Simulation summary

## clean Mo(110) surface, band of the antisymmetric deformation of CH3 bonded to Mo and Si (mixed with the umbrella of CH3 bonded to Mo and Si; the lower in wavenumber of 2 such; one mode per cell) at the reacting site after the step SiHMe3 → SiMe3* + H*, 1.1 nm² cell
DFT-PBEsol results
remark: not checked against measurements; the product may have lower forms
IR intensity per cell with the field normal to the surface: 0.0 km/mol

## SiO<sub>2</sub>(101) (α-cristobalite, 4.9 single silanols/nm²), band of the free O-H stretch of hydrogen-bonded OH2 bonded to Mg (one mode per cell) at the reacting site before the step Mg-O-H* + Hf(NMe2)4 → Mg-O-Hf(NMe2)3* + HNMe2 (earlier: MgCp2 binds at O-H and loses Cp as CpH, then H2O replaces the grafted group's Cp with OH, releasing CpH), 1.6 nm² cell
r2SCAN+rVV10 results
remark: not checked against measurements; other bonds also changed, which the equation doesn't show
IR intensity per cell with the field normal to the surface: 36 km/mol

## clean (2 × 1) Si(001) surface, band of the antisymmetric deformation of SiH3 bonded to Ge (2 modes per cell) at the reacting site after the step SiH4(g) → SiH3* + H* (at neighbouring atoms of two dimers in one row (bare Ge and bare Ge)), 2.4 nm² cell
r2SCAN+rVV10 results
remark: not checked against measurements; the product may have lower forms
IR intensity per cell with the field normal to the surface: 1.5 km/mol

## clean Ru(0001) surface, band of the bend of SiH bonded to three Ru (mixed with the antisymmetric stretch of H bonded to Ru and Si; symmetric stretch of H bonded to Ru and Si; the higher in wavenumber of 2 such; one mode per cell) at the reacting site before the step SiH3* → SiH2* + H* (earlier: SiH4 dissociates at its bond to H), 1.0 nm² cell
rev-vdW-DF2 results
remark: not checked against measurements; other bonds also changed, which the equation doesn't show
IR intensity per cell with the field normal to the surface: 0.0 km/mol

## zincblende ZnS(110) surface with one H<sub>2</sub>S adsorbed per surface Zn atom and 1/3 of the molecules dissociated to SH + H, band of the scissor of SH2 bonded to Zn (3 modes per cell) at the reacting site after the step S-H* + MoO2Cl2 → S-MoO2Cl* + HCl, 1.2 nm² cell
DFT-PBEsol results
remark: not checked against measurements; the product may have lower forms; rough, from few k-points
infrared intensity per cell, sum of the two in-plane polarizations: 390 km/mol

## a-Si<sub>3</sub>N<sub>4</sub> surface (4.3 NH<sub>2</sub> nm⁻², 4.3 NH nm⁻²), band of the N-H stretch of weakly hydrogen-bonded NH bonded to two Si (one mode per cell) at the reacting site after the step N-H* + Hf(NMe2)4 → N-Hf(NMe2)3* + HNMe2, 1.2 nm² cell
r2SCAN+rVV10 results
remark: not checked against measurements; one small patch, and a learned potential made the glass; the product may have lower forms
IR intensity per cell with the field normal to the surface: 16 km/mol

## GaN(10-10), clean surface, band of the Mo-O stretch of O bonded to Mo (one mode per cell) at the reacting site after the step MoO2Cl2 → MoO2Cl* + Cl*, 1.0 nm² cell
r2SCAN+rVV10 results
remark: not checked against measurements; the product may have lower forms
IR intensity per cell with the field normal to the surface: 46 km/mol

## amorphous InGaZnO4 with 6.9 OH per nm², band of the O-H stretch of weakly hydrogen-bonded OH bonded to Ga and In (one mode per cell) at the reacting site before the step O-H* + O-Si(SiCl3)Cl2* → (O)2Si(SiCl3)Cl* + HCl (earlier: Si2Cl6 binds at O-H and loses Cl as HCl; SiCl3 = trichlorosilyl), 1.2 nm² cell
DFT-PBEsol results
remark: not checked against measurements; one small patch, and a learned potential made the glass
IR intensity per cell with the field normal to the surface: 42 km/mol

## hydroxylated α-Al<sub>2</sub>O<sub>3</sub>(0001) with a bridging OH density of 15.3 nm⁻², band of the Al-O stretch of OH bonded to two Al (one mode per cell) at the reacting site after the step O-H* + O-SiMe2(NMe2)* → (O)2SiMe2* + HNMe2 (earlier: SiMe2(NMe2)2 binds at O-H and loses NMe2 as HNMe2), 1.4 nm² cell
DFT-PBEsol results
remark: not checked against measurements; the product may have lower forms; less sure, as it couples to atoms that were held
IR intensity per cell with the field normal to the surface: 18 km/mol

## (2×1)-reconstructed Si<sub>0.5</sub>Ge<sub>0.5</sub>(100) surface with each dimer atom capped by a single H, band of the twist of CH2 bonded to C and N (3 modes per cell) at the reacting site after the step Si-H* + Hf(NEtMe)4 → Si-Hf(NEtMe)3* + HNEtMe, 1.2 nm² cell
rev-vdW-DF2 results
remark: not checked against measurements; one random arrangement of the alloy; the product may have lower forms
IR intensity per cell with the field normal to the surface: 3.5 km/mol

## amine-functionalized monoclinic HfO<sub>2</sub>(001) (3.8 bridging NH<sub>2</sub> per nm², 3.8 bridging OH per nm²), band of the rock of NH2 bonded to two Hf (2 modes per cell) at the reacting site before the step N-H* + MoO2Cl2 → N-MoO2Cl* + HCl, 1.1 nm² cell
r2SCAN+rVV10 results
remark: not checked against measurements
IR intensity per cell with the field normal to the surface: 1.9 km/mol

## 2×1-reconstructed (100) face of germanium with one hydrogen atom chemisorbed on every dimer atom, band of the twist of CH2 bonded to C and N (3 modes per cell) at the reacting site after the step Ge-H* + Hf(NEtMe)4 → Ge-Hf(NEtMe)3* + HNEtMe, 1.3 nm² cell
r2SCAN+rVV10 results
remark: not checked against measurements; the product may have lower forms
IR intensity per cell with the field normal to the surface: 1.5 km/mol

## bare Au(111), band of the rock of CH3 bonded to N (the 2nd highest in wavenumber of 4 such; one mode per cell) at the reacting site after the step SiMe3(NMe2) → SiMe3* + NMe2*, 1.2 nm² cell
r2SCAN+rVV10 results
remark: not checked against measurements; the real surface's full reconstruction is left out; the product may have lower forms
IR intensity per cell with the field normal to the surface: 0.0 km/mol

## AlN(10-10), with one OH on each top Al and one H on each top N, band of the O-H stretch of weakly hydrogen-bonded OH bonded to Al (one mode per cell) at the reacting site after the step O-H* + MoO2Cl2 → O-MoO2Cl* + HCl, 0.9 nm² cell
DFT-PBEsol results
remark: not checked against measurements; the product may have lower forms; rough, from few k-points
infrared intensity per cell, sum of the two in-plane polarizations: 84 km/mol